Calculated properties

* zinc-blende GeSi (space group F-43m), Fe on Si's site, ordered model, charge -2, 4 unpaired electrons: r2SCAN meta-GGA Fe displacement from the ideal lattice site 0.01 angstrom